First-principles data

| formula | symmetry | system | functional | remark | result |
|---|---|---|---|---|---|
| TiAl | P-6m2 | neutral Al vacancy defect (VAl), Ti-rich environment, 36 atoms per supercell | PW91 | doubtful: it includes the strain energy of another functional's geometry | ΔEf 1.76 eV |
| cubic AlN | F-43m | P atom occupying a N lattice site (PN), site fraction 1/27 | DFT (PBEsol) | - | lattice parameter a 4.418 Å; average distance from the impurity site to the 4 nearest atoms 2.175 Å; atomic volume change ΔΩ/Ω0 2.806 % |
| B2 CoAl | Pm-3m | (110) surface, 12.0 Å film | r2SCAN meta-GGA | - | vacuum work function 4.92 eV |
| In2NP | P3m1 | (11-20)-oriented surface, 5.8 Å thick film | MACE-MPA-0+D3(BJ) (machine-learned potential) | - | surface energy σ 0.82 J/m^2 |
| MgZnGe2O6 | R3 | neutral Zn antisite on the Ge site (ZnGe) (site 2 of 2), relative to the pure elements, supercell of 40 atoms | DFT (PBEsol) | - | ΔEf 4.49 eV |
| Bi3SbSe2Te4 | Pm | 2D form, 1L nanosheet | DFT-LDA | doubtful | EA 4.71 eV |
| SrTiTe3 | P63/mmc | - | LAK | - | N(E) within ~0.4 eV of EF 0.395 states/eV per atom |
| Mg2Zn3S4Se | Cm | neutral Mg vacancy (next to 3 S and 1 Se), 30-atom cell | r2SCAN+D4 | doubtful: the moment doesn't fit the electron count, so bands are partly filled on this k-mesh | total spin moment ms of the cell 1.164 μB; max. atomic spin moment ms 0.218 μB |